DFT results

formula, symmetry, case, method, remark, result
a-In–Ga–Zn–O with cation ratio In:Ga:Zn = 1:1:2, -, "H atom (neighbours In at 1.80 Å (which has 5 O); nearest O at 2.41 and 2.67 Å) at an O vacancy with one H 4.0 Å away (charge 0; as H on metal; the missing O was bonded to 2 In and 2 Zn; the metals nearest to the vacant site are Ga at 1.8 Å, In at 2.0 Å, Zn at 2.1 Å, Zn at 2.8 Å and Zn at 3.3 Å)", r2SCAN meta-GGA, a learned potential made the glass; this form is never the stable one in HSE06, s-orbital spin population in the atom's PAW sphere 0.004 electrons
gas-phase abstraction Sc(Me-amd)Cp2 + H → Sc(CH3NC(CH3)NCH2)Cp2 + H2, -, "Me-amd: N,N'-dimethylacetamidinate", ωB97X-D3(BJ), -, Hirshfeld partial charge on the Sc atom of the first product 0.42 e; newly formed H–H bond length in the second product 0.76 Å; MBO of the newly formed H–H bond in the second product 1.00
a-In–Ga–Zn–O with cation ratio In:Ga:Zn = 1:4:1, -, "O atom (bonded to 3 Ga; 3.94 Å from the defect) at an O vacancy holding two H (charge +2; as one H on metal and a hydroxyl; the missing O was bonded to 1 In, 1 Ga and 1 Zn; nearest metals Ga at 2.1 Å, Zn at 2.2 Å, In at 2.7 Å, Ga at 2.8 Å and Zn at 3.1 Å)", LAK on r²SCAN geometries, such values missed their lab check; a learned potential made the glass, C_Q(¹⁷O) 5.73 MHz
an O vacancy near the interface of Al2O3 on In0.5Ga0.5As(110), -, "3.3 Å into the amorphous Al2O3 from interface 2, the lower (110) face of In0.5Ga0.5As against Al2O3, at a site bonded to 3 Al, Fermi level at the VBM of In0.5Ga0.5As, against O2 molecules", r2SCAN meta-GGA, one site in one model; not checked against measurements, formation energy of the 0 charge state 6.64 eV
a Ga dangling bond (backed by two As and one O) with Si in place of the Ga near the interface of Al2O3 on Ga-terminated GaAs(001), -, "0.7 Å into the GaAs from interface 1, the upper cation-terminated (001) face of GaAs against Al2O3", HSE06 hybrid DFT, one site in one model; a hybrid's energy for a metal is a doubtful reference; not checked against measurements, passivation reaction energy (negative if exothermic) exchanging atoms with Si and α-Ga (Fermi level at mid-gap of GaAs) 0.73 eV
InN, P63mc, "wurtzite structure, in tension along [10-10], other stresses relaxed", DFT (PBEsol), the same calculation in r2SCAN missed its lab check, ideal tensile strength σ_ideal at the first Cauchy stress maximum 23.1 GPa
sapphire (alumina), -, "Ca(Al)-C(Al) associate, charge +1, spin 1/2, about C1 symmetry, nucleus: Al with 6 O at 1.84 to 1.97 Å, 3.85 Å from the atom with the most spin", HSE06 hybrid DFT, "a lower, rearranged state exists", ∫(ρ↑ − ρ↓) dV over the atom's Voronoi cell 0.010 electrons; s-orbital spin population in the atom's PAW sphere 0.001 electrons; p-orbital spin population in the atom's PAW sphere 0.006 electrons; Nd↑ − Nd↓ in the atom's PAW sphere 0.004 electrons
polar orthorhombic (Pca21) Hf0.5Zr0.5O2 with N on 3.12% of the anion sites and compensating vacancies on 1.56% of the O sites, -, "(111) film at +2% biaxial strain, one quasi-random Hf16Zr16O61N2 cell", DFT (PBEsol), not checked against measurements, "mean static dielectric constant at fixed strain 26.8; κ along the surface normal of the film (static, fixed strain) 24.8; one third of the trace of the optical dielectric tensor 5.40; clamped static relative permittivity along a (long axis) 23.0; κ along b (static, fixed strain) 28.5; ε33^S (static, polar axis c) 28.9"
amorphous HfO2 on an amorphous Al2O3 substrate, -, "O vacancy (charge 0; 5.1 Å into the amorphous HfO2 from the interface; nearest its centre are Hf at 2.2 Å, Hf at 2.2 Å and Hf at 2.3 Å) in a stack", PBEsol on HSE06 geometries, atoms' shifts narrowly missed their lab check; one small model of the interface, "defect-induced Hf 4f XPS binding energy shift in the initial-state approximation for the one atom of the lower-valued of 2 types located 2.2 Å from the center of the defect -0.22 eV; change in Hf 4f binding energy on introducing the defect (initial-state model, single atom, higher in value of 2 kinds of site 2.2 Å from the defect centre) -0.02 eV; initial-state contribution to the defect-induced Hf 4f binding-energy shift of an atom 2.3 Å from the defect's center -0.08 eV; initial-state contribution to the defect-induced O 1s binding-energy shift of an atom 2.6 Å from the defect's center 0.12 eV; initial-state contribution to the defect-induced Hf 4f binding-energy shift of an atom 2.6 Å from the defect's center -0.19 eV; defect-induced initial-state O 1s binding-energy shift averaged over 2 atoms 2.7 Å from the defect center (lower-valued of 2 site types at that distance) 0.03 eV"
Si (silicon), -, "S(Si)-C(Si) associate, net spin 1 μB at charge +1 and 0 μB at charge 0", DD-r²SCAN, -, ΔQ in the one-dimensional configuration coordinate diagram (+1/0) 0.81 amu^½ Å; ΔR_max between charge states +1 and 0 0.06 Å
Q³ α-cristobalite SiO2(101) surface (4.9 SiOH nm⁻²), -, "band of the bend of CH bonded to two O (mixed with the O-C stretch of CH bonded to two O; the higher in wavenumber of 2 such; one mode per cell) at the reacting site after the step O-HfCl3* + HCOOH → O-HfCl2(O2CH)* + HCl (earlier: HfCl4 binds at O-H and loses Cl as HCl), 1.6 nm² cell", rev-vdW-DF2, such values missed their lab check in r2SCAN+rVV10; the product may have lower forms, harmonic normal-mode frequency 1266 cm⁻¹
amorphous HfO2 surface at a coverage of 6.7 OH per nm², -, "surface Hf atom (bonded to 6 O, and to Cl of the adsorbate; 1.4 Å below the adsorbate-free surface's top heavy atom) beside intact adsorbed SiMeCl3, coverage 0.84 per nm²", r²SCAN on r²SCAN+rVV10 geometries, "one small patch, and a learned potential made the glass; at best metastable, as a reacted form is lower; a bond of the surface opens", "ground-state Bader charge of Hf 2.66 e; Q_Bader of Hf (final state, incl. core-hole charge) 2.80 e"
reaction 5 Ti(CH3CH(CH3)O)4(g) + 3/2 Si3H8(g) → Ti5Si3(s) + 20 CH3C(CH3)O(g) + 13 H2(g) + 3/2 SiH4(g), -, -, ωB97M(2) with measured sublimation enthalpies and rev-vdW-DF2's formation energy of the solid, the same calculation in ωB97M-V missed its lab check, ΔH_rxn(298 K) 24.92 eV
the reaction Ru(C6H6)(tmm)* → Ru(cyclo[CCHCHCHCHCH])(tmm)* + H* on Ru(0001) precovered with 3.1 tmm per nm², -, "1.59 nm² cell, tmm: trimethylenemethane", harmonic transition-state theory on r²SCAN+rVV10//rev-vdW-DF2, "the same calculation in rev-vdW-DF2 missed its lab check on clean surfaces' barriers; the barrier may be too high, as the path starts above the reactants' lowest state; may be too fast, as any rise to the separated fragments isn't counted", "200 °C forward rate constant, log10(k/s⁻¹) -3.6; 300 °C forward rate constant, log10(k/s⁻¹) -0.9; 400 °C forward rate constant, log10(k/s⁻¹) 1.1; log10 of the reactive sticking probability at 300 °C, assuming no blocking by the layer -12.6"
ordered In0.5Al0.5P, P-4m2, Mo(In), HSE06 hybrid DFT, -, "PL FWHM (300 K, electron capture, initial charge +1) 0.28 eV"
4H-silicon carbide, -, "V(Si)-V(C) associate, in its lowest form at each charge", HSE06 hybrid DFT, the spin is unsure; not checked against measurements, "variation in defect formation energy with Fermi level at the top of the valence band, charge state +1, isotropic volume change of -1.5% 0 meV; variation in defect formation energy with Fermi level at the top of the valence band, charge state +1, isotropic volume change of +1.5% -21 meV; ΔE_form (-2% biaxial strain, (001) plane, q = +1, EF at VBM) -245 meV; ΔE_form (+2% biaxial strain, (001) plane, q = +1, EF at VBM) 78 meV; formation energy at -1% strain under [100] uniaxial stress relative to the unstrained crystal, charge state +1, energetically most favourable orientation, Fermi level at the valence band maximum 7 meV; formation energy at +1% strain under [100] uniaxial stress relative to the unstrained crystal, charge state +1, energetically most favourable orientation, Fermi level at the valence band maximum 29 meV"